Relaxed structures from a DFT study of Al(CH3CH(CH2)CH3)(Me-amd) adsorbed on Al-terminated Ni2Al3(10-11)

They can include metastable forms and reference structures, such as a clean host or a free molecule. Learned potentials proposed many of the starting structures, and made any amorphous part.

A slab (Al97C8H18N2Ni48), relaxed in rev-vdW-DF2 with the first 80 atoms held:
173
Lattice="14.4624 0 0 -5.5086 13.3723 0 0 0 27.5" pbc="T T F"
Al 3.022 0.398 6
Al 11.372 2.069 6
Al 5.26 3.741 6
Al -0.852 5.412 6
Al 7.498 7.084 6
Al 1.386 8.755 6
Al 9.737 10.427 6
Al 3.625 12.099 6
Al 5.679 1.039 6.107
Al 8.526 1.554 6.054
Al -0.432 2.711 6.107
Al 2.414 3.226 6.054
Al 7.918 4.382 6.107
Al 10.764 4.897 6.054
Al 1.806 6.054 6.107
Al 4.652 6.569 6.054
Al 10.156 7.725 6.107
Al -1.46 8.24 6.054
Al 4.044 9.397 6.107
Al 6.891 9.912 6.054
Al -2.068 11.068 6.107
Al 0.779 11.583 6.054
Al 6.283 12.74 6.107
Al -5.333 13.255 6.054
Ni 1.365 1.507 7.418
Ni 9.716 3.178 7.418
Ni 3.604 4.85 7.418
Ni -2.508 6.521 7.418
Ni 5.842 8.193 7.418
Ni -0.27 9.864 7.418
Ni 8.081 11.536 7.418
Ni 1.969 13.207 7.418
Ni 10.133 0.478 7.528
Ni 4.022 2.149 7.528
Ni 12.372 3.821 7.528
Ni 6.26 5.492 7.528
Ni 0.148 7.164 7.528
Ni 8.498 8.835 7.528
Ni 2.386 10.507 7.528
Ni -3.725 12.178 7.528
Al 5.819 0.945 8.839
Al -0.292 2.617 8.839
Al 8.058 4.288 8.839
Al 1.946 5.96 8.839
Al 10.296 7.631 8.839
Al 4.184 9.303 8.839
Al -1.928 10.974 8.839
Al 6.423 12.646 8.839
Al 2.973 0.43 8.892
Al 8.477 1.587 8.946
Al 11.324 2.102 8.892
Al 2.365 3.258 8.946
Al 5.212 3.773 8.892
Al 10.716 4.929 8.946
Al -0.9 5.445 8.892
Al 4.604 6.601 8.946
Al 7.45 7.116 8.892
Al -1.508 8.273 8.946
Al 1.338 8.788 8.892
Al 6.843 9.944 8.946
Al 9.689 10.459 8.892
Al 0.73 11.616 8.946
Al 3.577 12.131 8.892
Al -5.381 13.287 8.946
Ni 10.275 0.383 10.257
Ni 4.163 2.054 10.257
Ni 12.514 3.726 10.257
Ni 6.402 5.397 10.257
Ni 0.29 7.069 10.257
Ni 8.64 8.74 10.257
Ni 2.529 10.412 10.257
Ni -3.583 12.083 10.257
Ni 12.932 1.025 10.366
Ni 6.82 2.696 10.366
Ni 0.708 4.368 10.366
Ni 9.058 6.04 10.366
Ni 2.946 7.711 10.366
Ni -3.166 9.383 10.366
Ni 5.185 11.054 10.366
Ni -0.927 12.726 10.366
Al 2.5 3.175 11.636
Al 4.732 6.509 11.635
Al 6.969 9.861 11.646
Al -5.257 13.203 11.643
Al 5.79 0.947 11.729
Al 8.604 1.501 11.658
Al -0.312 2.633 11.705
Al 8.046 4.315 11.728
Al 10.847 4.864 11.652
Al 1.913 5.982 11.736
Al -1.36 8.174 11.68
Al 4.163 9.314 11.704
Al 0.841 11.52 11.652
Al 6.385 12.671 11.707
Al 2.942 0.466 11.78
Al 11.282 2.142 11.775
Al 5.185 3.791 11.789
Al -0.938 5.458 11.755
Al 7.406 7.132 11.781
Al 10.245 7.662 11.763
Al 1.312 8.818 11.755
Al 9.639 10.493 11.757
Al -1.976 11.011 11.764
Al 3.524 12.154 11.774
Ni -2.996 9.269 13.126
Ni 13.084 0.93 13.182
Ni 6.989 2.584 13.215
Ni 0.911 4.232 13.197
Ni -2.553 6.579 13.244
Ni 3.15 7.575 13.198
Ni -0.34 9.884 13.244
Ni 5.33 10.949 13.181
Ni 7.965 11.613 13.211
Ni 1.269 1.555 13.264
Ni 9.627 3.247 13.294
Ni 3.541 4.892 13.291
Ni 9.281 5.956 13.292
Ni 5.763 8.266 13.265
Ni -0.763 12.552 13.292
Ni 1.872 13.263 13.294
Al 8.761 1.397 14.449
Al 2.729 2.972 14.401
Al 11.105 4.71 14.408
Al -0.776 5.457 14.437
Al 5.01 6.373 14.398
Al 1.373 8.668 14.436
Al 9.693 10.457 14.421
Al 1.083 11.339 14.407
Al -5.16 13.103 14.448
Al 2.949 0.237 14.473
Al 5.543 1.084 14.47
Al 11.367 2.04 14.489
Al -0.522 2.781 14.456
Al 5.286 3.723 14.516
Al 7.822 4.494 14.468
Al 1.798 6.059 14.512
Al 7.621 7.218 14.475
Al 3.943 9.454 14.454
Al 7.093 9.815 14.462
Al 3.65 12.115 14.489
Al 6.245 12.764 14.487
Al -1.274 8.116 14.6
Al 10.33 7.774 14.681
Al -2.049 10.891 14.68
N 11.01 8.121 16.523
C -1.973 8.583 16.47
N -2.102 10.13 16.523
Al -4.045 9.973 16.826
H 8.034 11.883 17.066
H -0.167 10.724 17.238
H 11.164 6.109 17.26
H 9.573 6.89 17.433
H -1.473 11.924 17.415
C 10.659 7.065 17.491
H -0.116 8.392 17.55
C -1.24 10.849 17.477
H -1.101 6.934 17.551
C -1.152 8.031 17.622
H -4.076 12.855 17.577
C 7.83 11.919 18.152
H 7.093 11.13 18.373
H 7.365 12.892 18.375
H 10.9 7.34 18.53
H -1.397 10.531 18.52
H -1.538 8.292 18.623
C 9.743 10.336 18.665
C -4.346 12.844 18.651
H 0.739 0.459 18.892
H 9.005 9.545 18.903
C 9.123 11.717 18.945
H -3.416 12.723 19.228
H -3.87 10.165 19.356
H 8.863 11.778 20.02

A slab (Al97C8H18N2Ni48), relaxed in rev-vdW-DF2 with the first 80 atoms held:
173
Lattice="14.4624 0 0 -5.5086 13.3723 0 0 0 27.5" pbc="T T F"
Al 3.022 0.398 6
Al 11.372 2.069 6
Al 5.26 3.741 6
Al -0.852 5.412 6
Al 7.498 7.084 6
Al 1.386 8.755 6
Al 9.737 10.427 6
Al 3.625 12.099 6
Al 5.679 1.039 6.107
Al 8.526 1.554 6.054
Al -0.432 2.711 6.107
Al 2.414 3.226 6.054
Al 7.918 4.382 6.107
Al 10.764 4.897 6.054
Al 1.806 6.054 6.107
Al 4.652 6.569 6.054
Al 10.156 7.725 6.107
Al -1.46 8.24 6.054
Al 4.044 9.397 6.107
Al 6.891 9.912 6.054
Al -2.068 11.068 6.107
Al 0.779 11.583 6.054
Al 6.283 12.74 6.107
Al -5.333 13.255 6.054
Ni 1.365 1.507 7.418
Ni 9.716 3.178 7.418
Ni 3.604 4.85 7.418
Ni -2.508 6.521 7.418
Ni 5.842 8.193 7.418
Ni -0.27 9.864 7.418
Ni 8.081 11.536 7.418
Ni 1.969 13.207 7.418
Ni 10.133 0.478 7.528
Ni 4.022 2.149 7.528
Ni 12.372 3.821 7.528
Ni 6.26 5.492 7.528
Ni 0.148 7.164 7.528
Ni 8.498 8.835 7.528
Ni 2.386 10.507 7.528
Ni -3.725 12.178 7.528
Al 5.819 0.945 8.839
Al -0.292 2.617 8.839
Al 8.058 4.288 8.839
Al 1.946 5.96 8.839
Al 10.296 7.631 8.839
Al 4.184 9.303 8.839
Al -1.928 10.974 8.839
Al 6.423 12.646 8.839
Al 2.973 0.43 8.892
Al 8.477 1.587 8.946
Al 11.324 2.102 8.892
Al 2.365 3.258 8.946
Al 5.212 3.773 8.892
Al 10.716 4.929 8.946
Al -0.9 5.445 8.892
Al 4.604 6.601 8.946
Al 7.45 7.116 8.892
Al -1.508 8.273 8.946
Al 1.338 8.788 8.892
Al 6.843 9.944 8.946
Al 9.689 10.459 8.892
Al 0.73 11.616 8.946
Al 3.577 12.131 8.892
Al -5.381 13.287 8.946
Ni 10.275 0.383 10.257
Ni 4.163 2.054 10.257
Ni 12.514 3.726 10.257
Ni 6.402 5.397 10.257
Ni 0.29 7.069 10.257
Ni 8.64 8.74 10.257
Ni 2.529 10.412 10.257
Ni -3.583 12.083 10.257
Ni 12.932 1.025 10.366
Ni 6.82 2.696 10.366
Ni 0.708 4.368 10.366
Ni 9.058 6.04 10.366
Ni 2.946 7.711 10.366
Ni -3.166 9.383 10.366
Ni 5.185 11.054 10.366
Ni -0.927 12.726 10.366
Al 2.5 3.175 11.636
Al 4.731 6.509 11.635
Al 6.968 9.86 11.647
Al -5.258 13.204 11.642
Al 5.789 0.947 11.729
Al 8.605 1.502 11.659
Al -0.31 2.632 11.705
Al 8.046 4.316 11.728
Al 10.847 4.865 11.653
Al 1.912 5.983 11.738
Al -1.358 8.173 11.68
Al 4.164 9.313 11.703
Al 9.636 10.495 11.744
Al 0.84 11.519 11.653
Al 6.378 12.676 11.713
Al 2.941 0.466 11.778
Al 11.283 2.143 11.775
Al 5.184 3.792 11.789
Al -0.938 5.457 11.757
Al 7.405 7.132 11.781
Al 10.244 7.662 11.764
Al 1.312 8.818 11.757
Al -1.977 11.011 11.765
Al 3.522 12.153 11.773
Ni -2.993 9.267 13.123
Ni 13.084 0.927 13.184
Ni 6.987 2.585 13.212
Ni 0.91 4.232 13.198
Ni -2.552 6.58 13.247
Ni 3.15 7.575 13.199
Ni -0.342 9.885 13.248
Ni 5.33 10.951 13.18
Ni 7.963 11.611 13.2
Ni 1.266 1.552 13.269
Ni 9.627 3.248 13.295
Ni 3.541 4.891 13.29
Ni 9.282 5.955 13.296
Ni 5.762 8.268 13.268
Ni -0.762 12.551 13.293
Ni 1.872 13.264 13.294
Al 2.727 2.972 14.402
Al 11.112 4.704 14.406
Al -0.772 5.465 14.439
Al 5.011 6.373 14.397
Al 1.369 8.663 14.438
Al 3.937 9.46 14.45
Al 9.693 10.449 14.389
Al 1.09 11.337 14.407
Al -5.161 13.094 14.449
Al 2.949 0.238 14.469
Al 5.544 1.085 14.47
Al 8.75 1.404 14.452
Al 11.361 2.028 14.489
Al -0.53 2.785 14.453
Al 5.284 3.722 14.517
Al 7.819 4.495 14.467
Al 1.803 6.056 14.515
Al 7.621 7.222 14.474
Al 7.088 9.822 14.47
Al 3.658 12.126 14.487
Al 6.259 12.754 14.506
Al -1.28 8.122 14.607
Al 10.328 7.77 14.682
Al -2.053 10.896 14.683
N 11.001 8.121 16.528
C -1.984 8.593 16.476
N -2.126 10.139 16.53
Al -4.068 9.97 16.791
H 11.162 6.117 17.282
H -0.216 10.767 17.288
H 9.566 6.89 17.44
H -1.549 11.939 17.445
H -4.121 12.89 17.44
C 10.651 7.072 17.503
C -1.295 10.868 17.507
H 8.095 11.794 17.527
H -1.099 6.95 17.557
C -1.16 8.046 17.628
H -0.126 8.417 17.557
H 0.207 0.56 18.266
C -4.766 12.972 18.333
C 8.728 11.791 18.439
H 10.885 7.356 18.54
H -1.47 10.541 18.544
C 9.493 10.454 18.488
H -1.548 8.303 18.63
H 8.784 9.631 18.706
H -4.107 13.013 19.217
H -4.259 10.468 19.339
C 7.798 11.968 19.643
H 7.236 12.914 19.583
H 7.071 11.144 19.706
H 8.378 11.977 20.581

A slab (Al97C8H18N2Ni48), relaxed in rev-vdW-DF2 with the first 80 atoms held:
173
Lattice="14.4624 0 0 -5.5086 13.3723 0 0 0 27.5" pbc="T T F"
Al 3.022 0.398 6
Al 11.372 2.069 6
Al 5.26 3.741 6
Al -0.852 5.412 6
Al 7.498 7.084 6
Al 1.386 8.755 6
Al 9.737 10.427 6
Al 3.625 12.099 6
Al 5.679 1.039 6.107
Al 8.526 1.554 6.054
Al -0.432 2.711 6.107
Al 2.414 3.226 6.054
Al 7.918 4.382 6.107
Al 10.764 4.897 6.054
Al 1.806 6.054 6.107
Al 4.652 6.569 6.054
Al 10.156 7.725 6.107
Al -1.46 8.24 6.054
Al 4.044 9.397 6.107
Al 6.891 9.912 6.054
Al -2.068 11.068 6.107
Al 0.779 11.583 6.054
Al 6.283 12.74 6.107
Al -5.333 13.255 6.054
Ni 1.365 1.507 7.418
Ni 9.716 3.178 7.418
Ni 3.604 4.85 7.418
Ni -2.508 6.521 7.418
Ni 5.842 8.193 7.418
Ni -0.27 9.864 7.418
Ni 8.081 11.536 7.418
Ni 1.969 13.207 7.418
Ni 10.133 0.478 7.528
Ni 4.022 2.149 7.528
Ni 12.372 3.821 7.528
Ni 6.26 5.492 7.528
Ni 0.148 7.164 7.528
Ni 8.498 8.835 7.528
Ni 2.386 10.507 7.528
Ni -3.725 12.178 7.528
Al 5.819 0.945 8.839
Al -0.292 2.617 8.839
Al 8.058 4.288 8.839
Al 1.946 5.96 8.839
Al 10.296 7.631 8.839
Al 4.184 9.303 8.839
Al -1.928 10.974 8.839
Al 6.423 12.646 8.839
Al 2.973 0.43 8.892
Al 8.477 1.587 8.946
Al 11.324 2.102 8.892
Al 2.365 3.258 8.946
Al 5.212 3.773 8.892
Al 10.716 4.929 8.946
Al -0.9 5.445 8.892
Al 4.604 6.601 8.946
Al 7.45 7.116 8.892
Al -1.508 8.273 8.946
Al 1.338 8.788 8.892
Al 6.843 9.944 8.946
Al 9.689 10.459 8.892
Al 0.73 11.616 8.946
Al 3.577 12.131 8.892
Al -5.381 13.287 8.946
Ni 10.275 0.383 10.257
Ni 4.163 2.054 10.257
Ni 12.514 3.726 10.257
Ni 6.402 5.397 10.257
Ni 0.29 7.069 10.257
Ni 8.64 8.74 10.257
Ni 2.529 10.412 10.257
Ni -3.583 12.083 10.257
Ni 12.932 1.025 10.366
Ni 6.82 2.696 10.366
Ni 0.708 4.368 10.366
Ni 9.058 6.04 10.366
Ni 2.946 7.711 10.366
Ni -3.166 9.383 10.366
Ni 5.185 11.054 10.366
Ni -0.927 12.726 10.366
Al 2.5 3.175 11.636
Al 4.731 6.509 11.635
Al 6.968 9.86 11.647
Al -5.258 13.204 11.642
Al 5.789 0.946 11.729
Al 8.605 1.502 11.659
Al -0.31 2.632 11.705
Al 8.046 4.316 11.727
Al 10.847 4.865 11.652
Al 1.912 5.983 11.738
Al -1.358 8.173 11.68
Al 4.164 9.313 11.703
Al 9.636 10.494 11.744
Al 0.84 11.519 11.653
Al 6.378 12.676 11.714
Al 2.941 0.466 11.779
Al 11.283 2.143 11.775
Al 5.184 3.791 11.789
Al -0.938 5.457 11.756
Al 7.405 7.132 11.781
Al 10.244 7.662 11.764
Al 1.312 8.818 11.757
Al -1.977 11.011 11.765
Al 3.522 12.153 11.773
Ni -2.993 9.266 13.123
Ni 13.085 0.927 13.184
Ni 6.987 2.585 13.212
Ni 0.91 4.232 13.198
Ni -2.552 6.58 13.246
Ni 3.15 7.575 13.199
Ni -0.342 9.885 13.248
Ni 5.329 10.951 13.179
Ni 7.963 11.61 13.201
Ni 1.266 1.552 13.269
Ni 9.627 3.247 13.295
Ni 3.541 4.891 13.29
Ni 9.282 5.955 13.295
Ni 5.762 8.268 13.268
Ni -0.762 12.551 13.294
Ni 1.872 13.263 13.294
Al 2.726 2.972 14.402
Al 11.112 4.703 14.406
Al -0.772 5.465 14.438
Al 5.012 6.372 14.397
Al 1.369 8.663 14.438
Al 3.937 9.46 14.45
Al 9.692 10.447 14.389
Al 1.089 11.337 14.408
Al -5.16 13.092 14.449
Al 2.949 0.238 14.47
Al 5.544 1.085 14.47
Al 8.75 1.404 14.452
Al 11.361 2.027 14.489
Al -0.53 2.785 14.452
Al 5.284 3.721 14.516
Al 7.819 4.495 14.467
Al 1.803 6.056 14.515
Al 7.621 7.223 14.474
Al 7.087 9.822 14.47
Al 3.658 12.125 14.487
Al 6.259 12.754 14.506
Al -1.28 8.122 14.607
Al 10.329 7.768 14.681
Al -2.054 10.895 14.684
N 11.003 8.115 16.527
C -1.983 8.591 16.476
N -2.13 10.136 16.531
Al -4.072 9.961 16.792
H 11.17 6.109 17.276
H -0.224 10.772 17.293
H 9.571 6.878 17.436
H -1.563 11.937 17.45
H -4.209 12.883 17.438
C 10.656 7.063 17.499
C -1.305 10.868 17.51
H 8.04 11.718 17.533
H -1.094 6.95 17.555
C -1.158 8.046 17.628
H -0.126 8.42 17.557
H 0.085 0.519 18.261
C -4.857 12.948 18.331
C 8.677 11.737 18.443
H 10.889 7.346 18.537
C 9.485 10.427 18.492
H -1.479 10.539 18.546
H -1.547 8.301 18.629
H 8.804 9.581 18.716
H -4.199 13.014 19.214
H -4.264 10.466 19.338
C 7.745 11.886 19.65
H 7.152 12.812 19.59
H 7.046 11.039 19.717
H 8.328 11.915 20.585

A slab (Al97C8H18N2Ni48), relaxed in rev-vdW-DF2 with the first 80 atoms held:
173
Lattice="14.4624 0 0 -5.5086 13.3723 0 0 0 27.5" pbc="T T F"
Al 3.022 0.398 6
Al 11.372 2.069 6
Al 5.26 3.741 6
Al -0.852 5.412 6
Al 7.498 7.084 6
Al 1.386 8.755 6
Al 9.737 10.427 6
Al 3.625 12.099 6
Al 5.679 1.039 6.107
Al 8.526 1.554 6.054
Al -0.432 2.711 6.107
Al 2.414 3.226 6.054
Al 7.918 4.382 6.107
Al 10.764 4.897 6.054
Al 1.806 6.054 6.107
Al 4.652 6.569 6.054
Al 10.156 7.725 6.107
Al -1.46 8.24 6.054
Al 4.044 9.397 6.107
Al 6.891 9.912 6.054
Al -2.068 11.068 6.107
Al 0.779 11.583 6.054
Al 6.283 12.74 6.107
Al -5.333 13.255 6.054
Ni 1.365 1.507 7.418
Ni 9.716 3.178 7.418
Ni 3.604 4.85 7.418
Ni -2.508 6.521 7.418
Ni 5.842 8.193 7.418
Ni -0.27 9.864 7.418
Ni 8.081 11.536 7.418
Ni 1.969 13.207 7.418
Ni 10.133 0.478 7.528
Ni 4.022 2.149 7.528
Ni 12.372 3.821 7.528
Ni 6.26 5.492 7.528
Ni 0.148 7.164 7.528
Ni 8.498 8.835 7.528
Ni 2.386 10.507 7.528
Ni -3.725 12.178 7.528
Al 5.819 0.945 8.839
Al -0.292 2.617 8.839
Al 8.058 4.288 8.839
Al 1.946 5.96 8.839
Al 10.296 7.631 8.839
Al 4.184 9.303 8.839
Al -1.928 10.974 8.839
Al 6.423 12.646 8.839
Al 2.973 0.43 8.892
Al 8.477 1.587 8.946
Al 11.324 2.102 8.892
Al 2.365 3.258 8.946
Al 5.212 3.773 8.892
Al 10.716 4.929 8.946
Al -0.9 5.445 8.892
Al 4.604 6.601 8.946
Al 7.45 7.116 8.892
Al -1.508 8.273 8.946
Al 1.338 8.788 8.892
Al 6.843 9.944 8.946
Al 9.689 10.459 8.892
Al 0.73 11.616 8.946
Al 3.577 12.131 8.892
Al -5.381 13.287 8.946
Ni 10.275 0.383 10.257
Ni 4.163 2.054 10.257
Ni 12.514 3.726 10.257
Ni 6.402 5.397 10.257
Ni 0.29 7.069 10.257
Ni 8.64 8.74 10.257
Ni 2.529 10.412 10.257
Ni -3.583 12.083 10.257
Ni 12.932 1.025 10.366
Ni 6.82 2.696 10.366
Ni 0.708 4.368 10.366
Ni 9.058 6.04 10.366
Ni 2.946 7.711 10.366
Ni -3.166 9.383 10.366
Ni 5.185 11.054 10.366
Ni -0.927 12.726 10.366
Al 8.605 1.503 11.642
Al 10.861 4.833 11.634
Al -1.384 8.186 11.641
Al -5.261 13.195 11.65
Al 5.791 0.963 11.709
Al -0.317 2.633 11.728
Al 2.497 3.181 11.65
Al 8.028 4.303 11.711
Al 1.928 5.981 11.728
Al 4.752 6.517 11.692
Al 7.402 7.148 11.731
Al 10.267 7.656 11.717
Al 4.144 9.33 11.735
Al 6.977 9.84 11.691
Al -1.954 10.993 11.708
Al 0.856 11.531 11.662
Al 6.397 12.654 11.728
Al 2.936 0.455 11.787
Al 11.293 2.114 11.781
Al 5.167 3.799 11.784
Al -0.923 5.468 11.78
Al 1.282 8.813 11.757
Al 9.648 10.49 11.785
Al 3.532 12.172 11.758
Ni 9.266 5.902 13.136
Ni 13.115 0.897 13.214
Ni 6.999 2.589 13.194
Ni 0.895 4.248 13.213
Ni 3.108 7.623 13.195
Ni 5.762 8.247 13.171
Ni -2.999 9.257 13.195
Ni 5.326 10.938 13.194
Ni -0.766 12.618 13.227
Ni 1.286 1.559 13.299
Ni 9.649 3.218 13.273
Ni 3.549 4.97 13.337
Ni -2.57 6.567 13.273
Ni -0.381 9.94 13.266
Ni 7.949 11.54 13.338
Ni 1.857 13.281 13.266
Al 8.793 1.362 14.422
Al 2.75 3.055 14.41
Al 11.026 4.722 14.425
Al 7.553 7.051 14.375
Al -1.18 8.066 14.421
Al 1.406 8.798 14.439
Al -2.228 11.124 14.448
Al 3.593 12.063 14.44
Al -5.043 13.005 14.409
Al 3.031 0.393 14.51
Al 5.57 1.163 14.452
Al 11.398 2.052 14.495
Al -0.489 2.748 14.488
Al 5.352 3.891 14.479
Al 7.923 4.42 14.48
Al -0.826 5.395 14.495
Al 1.727 6.133 14.475
Al 10.131 7.699 14.498
Al 9.631 10.277 14.482
Al 1.008 11.43 14.463
Al 6.179 12.782 14.475
Al 4.05 9.392 14.601
Al 4.811 6.617 14.685
Al 6.901 9.751 14.684
N 4.906 7.362 16.529
C 4.772 8.909 16.474
N 6.25 9.378 16.527
Al 6.856 7.522 16.799
H 9.281 5.607 17.023
H 3.007 6.753 17.326
H 6.099 11.364 17.334
H 4.329 5.568 17.454
C 4.088 6.641 17.523
C 6.608 10.402 17.528
H 7.693 10.583 17.462
H 6.951 4.616 17.608
H 2.913 9.092 17.55
C 3.947 9.46 17.623
H 3.892 10.556 17.55
C 9.509 5.608 18.105
H 9.996 4.65 18.348
H 10.234 6.418 18.288
H 4.288 6.963 18.557
C 7.577 7.171 18.621
H 4.332 9.202 18.627
H 6.383 10.09 18.559
C 7.247 4.657 18.674
H 8.306 7.979 18.827
H 7.694 3.683 18.928
C 8.227 5.808 18.917
H 6.33 4.777 19.272
H 6.741 7.341 19.329
H 8.511 5.779 19.988
